Within DFT (r2SCAN), a Zn atom (bonded to 4 O; 2.72 Å from the defect) at an O vacancy holding two H (charge +2; as one H on metal and a hydroxyl; the missing O was bonded to 1 In, 1 Ga and 1 Zn; nearest metals Zn at 1.9 Å, In at 2.1 Å, Ga at 2.7 Å, Zn at 3.4 Å and Zn at 3.4 Å) in underdense amorphous InGaZnO4 of density 5.53 g/cm³ (remark: not checked against measurements; a learned potential made the glass; without the cell's charged background, about 0.2 eV higher per unit of positive charge; with the core hole its sign may differ) is found to have an initial-state Zn 1s binding energy relative to the average for zinc in the defect-free film of 0.10 eV and an initial-state Zn 1s core-level binding energy shift relative to the same atom in the defect-free structure of 0.44 eV.